Zn$_2$BeTe$_2$Se in Cmc2$_1$, No. 36
functional: a fit to the RPA's screening (on r²SCAN's bands)
inverse range of the screening: 1.21 Å⁻¹

SrSc$_2$O$_4$ (strontium scandate) in Cmcm, No. 63
functional: a fit to the RPA's screening (on r²SCAN's bands)
inverse range of the screening: 1.44 Å⁻¹

K$_2$NiP$_2$ in Cmcm, No. 63
functional: a fit to the RPA's screening (on r²SCAN's bands)
inverse range of the screening: 1.16 Å⁻¹

NH$_4$In$_4$IBr$_4$ in Cm, No. 8
functional: a fit to the RPA's screening (on r²SCAN's bands)
inverse range of the screening: 1.13 Å⁻¹

pyrostilpnite silver thioantimonite
functional: a fit to the RPA's screening (on r²SCAN's bands)
inverse range of the screening: 1.29 Å⁻¹

chalcopyrite zinc germanium arsenide in I$\bar{4}$2d, No. 122
functional: a fit to the RPA's screening (on r²SCAN's bands)
inverse range of the screening: 1.20 Å⁻¹

WMoTe2Se2 in P-6m2
functional: a fit to the RPA's screening (on r²SCAN's bands)
inverse range of the screening: 1.33 Å⁻¹

CaMg2AsP in P3m1
functional: a fit to the RPA's screening (on r²SCAN's bands)
inverse range of the screening: 1.18 Å⁻¹